The (112̄0) surface of Cu₂YAs₂ [#164] (film 4.0 angstroms in thickness) was studied in DFT (PBEsol), where its specific surface energy equals 0.93 J/m².